Task: estimate the LDA result for Mg4NiPtS8 in No. 12 (ε_[100] = +1.6%, uniaxial) (remark: doubtful: the average over energy may be far from the value at the Fermi level itself, and can even change the other way).
Answer: density of states within about 0.4 eV of the Fermi level 0.377 states/eV per atom

Q: What does HSE06 give for CrNi2S4 in No. 2 (remark: not the ground state)?
A: The density of states within about 0.4 eV of the Fermi level is 0.171 states/eV per atom, the spin polarisation near the Fermi level is 65.96 % and the largest spin moment on one atom is 2.751 μB.

Q: What does PBEsol give for Ge13C in No. 44?
A: The density of states within about 0.4 eV of the Fermi level is 0.081 states/eV per atom.

Q: What does HSE06 give for Lu6Se5 in No. 12?
A: The density of states within about 0.4 eV of the Fermi level is 0.454 states/eV per atom.

Q: What does HSE06 give for Ti10B5CSi4 in No. 6 (+1% [100] uniaxial strain, lateral dimensions fixed)?
A: The density of states within about 0.4 eV of the Fermi level is 0.328 states/eV per atom.

Task: estimate the r2SCAN result for HfTa3C2 in C2/m.
Answer: density of states within about 0.4 eV of the Fermi level 0.452 states/eV per atom

Q: What does SCAN give for Cd2Al in No. 71?
A: The density of states within about 0.4 eV of the Fermi level is 0.339 states/eV per atom.

Q: What does r2SCAN+rVV10 give for PtNi3S6 in No. 146?
A: The density of states within about 0.4 eV of the Fermi level is 0.557 states/eV per atom.

Q: What does r2SCAN give for Mn13Fe3 in No. 38 (-1.2% (100) biaxial strain) (remark: doubtful: it relaxed to a cell whose proportions differ from the given one's by over 8%)?
A: The density of states within about 0.4 eV of the Fermi level is 0.735 states/eV per atom, the spin polarisation near the Fermi level is -52.44 %, the largest spin moment on one atom is 3.764 μB, the energy relative to the unstrained cell is 23.11 meV/atom and the mean in-plane stress, positive in tension is -6.061 GPa.

Q: What does OFR2 give for CoPd2 in No. 63 (AFM ↑↓↑↓)?
A: The density of states within about 0.4 eV of the Fermi level is 1.193 states/eV per atom, the largest spin moment on one atom is 1.932 μB and the energy relative to the parallel start is 187.5 meV per Co atom.

Q: What does HSE06 give for NbMoW4CN5 in No. 6?
A: The density of states within about 0.4 eV of the Fermi level is 0.303 states/eV per atom.

Q: What does BEEF-vdW give for Sr2CoB2O6 in No. 12 (+3% biaxial strain in (001), no Poisson relaxation) (remark: doubtful: the run may have ended in a false, metastable or unconverged electronic or spin state)?
A: The density of states within about 0.4 eV of the Fermi level is 0.313 states/eV per atom and the spin polarisation near the Fermi level is -98.55 %.